Computed values

| Compound | Symmetry | Theory | Result |
|---|---|---|---|
| AgLuBaSe2S | #63 | r2SCAN+rVV10 | mean atoms-in-molecules (AIM) charge on Ag 0.18 e; mean atoms-in-molecules (AIM) charge on Ba 1.47 e; mean atoms-in-molecules (AIM) charge on Lu 1.94 e; mean atoms-in-molecules (AIM) charge on Se -1.20 e; mean atoms-in-molecules (AIM) charge on S -1.20 e |
| AlCuSc2 | #225 | r²SCAN | mean atoms-in-molecules (AIM) charge on Sc 1.43 e; mean atoms-in-molecules (AIM) charge on Cu -1.32 e; mean atoms-in-molecules (AIM) charge on Al -1.54 e |